{"compound": "atomic silicon (one atom) on free-standing perfect graphene", "method": "HSE06-D3(BJ) on r2SCAN+rVV10 geometries", "remark": "r2SCAN+rVV10 missed the one such barrier measured; bonds of the sheet break open; the atom probably desorbs more easily than it passes; assumes that the spin changes freely; partly strain, at r2SCAN+rVV10's lattice constant", "activation barrier for migration from the landing site through the 2D layer [eV]": 6.99}
{"compound": "one V atom on free-standing monolayer 1H-MoTe2 with one Mo vacancy", "method": "RPBE on r2SCAN+rVV10 geometries", "remark": "not checked against measurements; a trap on the path costs more to leave; leaving the opening costs more", "ΔE‡ for passage through the sheet, relative to the landing site [eV]": 0.01}
{"compound": "unsupported single-layer h-BN containing one B monovacancy (V_B) with a single S atom on it", "method": "RPBE-D3(0) on r2SCAN+rVV10 geometries", "remark": "r2SCAN+rVV10 missed the one such barrier measured; only between two bound sites, not for getting free; leaving the opening costs more; partly strain, at r2SCAN+rVV10's lattice constant", "activation barrier for migration from the landing site through the 2D layer [eV]": 2.63}
{"compound": "Re adatom on a free-standing 1H-MoSe₂ monolayer containing a single top-layer Se vacancy", "method": "HSE06+rVV10 on r2SCAN+rVV10 geometries", "remark": "not checked against measurements; the top is a crossing of two electronic states; from below, a trap on the path costs more to leave; assumes that the spin changes freely", "E_a for penetration of the sheet from above, from the landing site [eV]": 3.84, "E_b(bottom→top) through the sheet, referenced to the landing site [eV]": 0.35}
{"compound": "one Hf atom on substrate-free monolayer 1H-WSe₂ with a W-centred vacancy including three of its first-shell Se atoms (cut from the top face)", "method": "r2SCAN+rVV10", "remark": "not checked against measurements; the atom falls into the opening, which then holds it; a hop in from further out wasn't calculated; leaving the opening costs more", "E_a for penetration of the sheet from above, from the landing site [eV]": 0.00, "E_b(bottom→top) through the sheet, referenced to the landing site [eV]": 0.00}
{"compound": "Hf/1T-HfSe₂ monolayer with one upper-face Se monovacancy (one Hf atom, no substrate)", "method": "HSE06+rVV10 on r2SCAN+rVV10 geometries", "remark": "not checked against measurements; may not be converged; a trap on the path costs more to leave", "E_a for penetration of the sheet from above, from the landing site [eV]": 1.78, "E_b(bottom→top) through the sheet, referenced to the landing site [eV]": 1.94}